Computed values

r2SCAN meta-GGA gives Hf4Ir4Co2Ni2AlGa3 in Fmm2 (remark: doubtful: it includes the strain energy of another functional's geometry) an alloy formation enthalpy from the P4̄m2 parent compounds Hf₂Ir₂CoNiAl₂ and Hf₂Ir₂CoNiGa₂ of -1.650 meV atom⁻¹.